Calculations on AgPdY4 [F-43m] with DFT-r2SCAN yield a volume-specific absorption cross-section σ_abs/V of a small sphere in H₂O (400–700 nm) of 19 μm²/μm³ and a volume-specific absorption cross-section σ_abs/V of a small sphere in H₂O (700–1350 nm) of 5.6 μm²/μm³.

Calculations on Cu3NiLa2 [Pmm2] with DFT-r2SCAN yield a volume-specific absorption cross-section σ_abs/V of a small sphere in H₂O (400–700 nm) of 19 μm²/μm³ and a volume-specific absorption cross-section σ_abs/V of a small sphere in H₂O (700–1350 nm) of 5.0 μm²/μm³.

Calculations on GaAgMgSc [F-43m] with DFT-r2SCAN yield a volume-specific absorption cross-section σ_abs/V of a small sphere in H₂O (400–700 nm) of 16 μm²/μm³ and a volume-specific absorption cross-section σ_abs/V of a small sphere in H₂O (700–1350 nm) of 5.8 μm²/μm³.

With DFT-r2SCAN, we obtain for ZnNi3La2As4 [P-4m2] a volume-specific absorption cross-section σ_abs/V of a small sphere in H₂O (400–700 nm) of 15 μm²/μm³ and a volume-specific absorption cross-section σ_abs/V of a small sphere in H₂O (700–1350 nm) of 6.5 μm²/μm³.

With DFT-r2SCAN, we obtain for RhNiNb [Amm2] a volume-specific absorption cross-section σ_abs/V of a small sphere in H₂O (400–700 nm) of 8.2 μm²/μm³ and a volume-specific absorption cross-section σ_abs/V of a small sphere in H₂O (700–1350 nm) of 3.5 μm²/μm³.

With DFT-r2SCAN, we obtain for Ga4Rh2Mg3 [C2/m] a volume-specific absorption cross-section σ_abs/V of a small sphere in H₂O (400–700 nm) of 19 μm²/μm³ and a volume-specific absorption cross-section σ_abs/V of a small sphere in H₂O (700–1350 nm) of 6.5 μm²/μm³.

Calculations on Al6Cu5Ir [Immm] with DFT-r2SCAN yield a volume-specific absorption cross-section σ_abs/V of a small sphere in H₂O (400–700 nm) of 13 μm²/μm³ and a volume-specific absorption cross-section σ_abs/V of a small sphere in H₂O (700–1350 nm) of 4.1 μm²/μm³.

With DFT-r2SCAN, we obtain for W3TiN4 [Pm-3m] a volume-specific absorption cross-section σ_abs/V of a small sphere in H₂O (400–700 nm) of 9.0 μm²/μm³ and a volume-specific absorption cross-section σ_abs/V of a small sphere in H₂O (700–1350 nm) of 0.77 μm²/μm³.

With DFT-r2SCAN, we obtain for PdRh2RuLa6 [R3] a volume-specific absorption cross-section σ_abs/V of a small sphere in H₂O (400–700 nm) of 14 μm²/μm³ and a volume-specific absorption cross-section σ_abs/V of a small sphere in H₂O (700–1350 nm) of 5.3 μm²/μm³.

With DFT-r2SCAN, we obtain for La4O3N [Cmmm] a volume-specific absorption cross-section σ_abs/V of a small sphere in H₂O (400–700 nm) of 52 μm²/μm³ and a volume-specific absorption cross-section σ_abs/V of a small sphere in H₂O (700–1350 nm) of 3.8 μm²/μm³.

With DFT-r2SCAN, we obtain for YAu6Zn6 [P6/mmm] a volume-specific absorption cross-section σ_abs/V of a small sphere in H₂O (400–700 nm) of 15 μm²/μm³ and a volume-specific absorption cross-section σ_abs/V of a small sphere in H₂O (700–1350 nm) of 2.6 μm²/μm³.

Calculations on Sc3O2Se2 [C2/m] with DFT-r2SCAN yield a volume-specific absorption cross-section σ_abs/V of a small sphere in H₂O (400–700 nm) of 3.6 μm²/μm³ and a volume-specific absorption cross-section σ_abs/V of a small sphere in H₂O (700–1350 nm) of 14 μm²/μm³.

Calculations on Zr5SiSb3 [P6_3/mcm] with DFT-r2SCAN yield a volume-specific absorption cross-section σ_abs/V of a small sphere in H₂O (400–700 nm) of 16 μm²/μm³ and a volume-specific absorption cross-section σ_abs/V of a small sphere in H₂O (700–1350 nm) of 4.0 μm²/μm³.

With DFT-r2SCAN, we obtain for SnPd3Mg2 [Cmmm] a volume-specific absorption cross-section σ_abs/V of a small sphere in H₂O (400–700 nm) of 30 μm²/μm³ and a volume-specific absorption cross-section σ_abs/V of a small sphere in H₂O (700–1350 nm) of 3.3 μm²/μm³.

Calculations on TiHfN [Cmmm] with DFT-r2SCAN yield a volume-specific absorption cross-section σ_abs/V of a small sphere in H₂O (400–700 nm) of 16 μm²/μm³ and a volume-specific absorption cross-section σ_abs/V of a small sphere in H₂O (700–1350 nm) of 7.0 μm²/μm³.

Calculations on SnCo2P [Pmmn] with DFT-r2SCAN yield a volume-specific absorption cross-section σ_abs/V of a small sphere in H₂O (400–700 nm) of 14 μm²/μm³ and a volume-specific absorption cross-section σ_abs/V of a small sphere in H₂O (700–1350 nm) of 4.3 μm²/μm³.

Calculations on SnMnS2 [R-3m] with DFT-r2SCAN yield a volume-specific absorption cross-section σ_abs/V of a small sphere in H₂O (400–700 nm) of 25 μm²/μm³ and a volume-specific absorption cross-section σ_abs/V of a small sphere in H₂O (700–1350 nm) of 8.3 μm²/μm³.

With DFT-r2SCAN, we obtain for Ag2ZrHfGe4 [P4mm] a volume-specific absorption cross-section σ_abs/V of a small sphere in H₂O (400–700 nm) of 14 μm²/μm³ and a volume-specific absorption cross-section σ_abs/V of a small sphere in H₂O (700–1350 nm) of 4.3 μm²/μm³.

Calculations on Ba2CdGa7 [P-4m2] with DFT-r2SCAN yield a volume-specific absorption cross-section σ_abs/V of a small sphere in H₂O (400–700 nm) of 12 μm²/μm³ and a volume-specific absorption cross-section σ_abs/V of a small sphere in H₂O (700–1350 nm) of 5.4 μm²/μm³.

Calculations on AuPd [C2/m] with DFT-r2SCAN yield a volume-specific absorption cross-section σ_abs/V of a small sphere in H₂O (400–700 nm) of 20 μm²/μm³ and a volume-specific absorption cross-section σ_abs/V of a small sphere in H₂O (700–1350 nm) of 4.6 μm²/μm³.

Calculations on HfRuRhGe [I-4m2] with DFT-r2SCAN yield a volume-specific absorption cross-section σ_abs/V of a small sphere in H₂O (400–700 nm) of 8.4 μm²/μm³ and a volume-specific absorption cross-section σ_abs/V of a small sphere in H₂O (700–1350 nm) of 4.7 μm²/μm³.

With DFT-r2SCAN, we obtain for HfRhIn [Cmcm] a volume-specific absorption cross-section σ_abs/V of a small sphere in H₂O (400–700 nm) of 15 μm²/μm³ and a volume-specific absorption cross-section σ_abs/V of a small sphere in H₂O (700–1350 nm) of 5.0 μm²/μm³.

Calculations on Ti3Ni4Ga [P4/mmm] with DFT-r2SCAN yield a volume-specific absorption cross-section σ_abs/V of a small sphere in H₂O (400–700 nm) of 10 μm²/μm³ and a volume-specific absorption cross-section σ_abs/V of a small sphere in H₂O (700–1350 nm) of 7.9 μm²/μm³.

Calculations on Ba2Pd3AgGa4 [P-4m2] with DFT-r2SCAN yield a volume-specific absorption cross-section σ_abs/V of a small sphere in H₂O (400–700 nm) of 32 μm²/μm³ and a volume-specific absorption cross-section σ_abs/V of a small sphere in H₂O (700–1350 nm) of 4.5 μm²/μm³.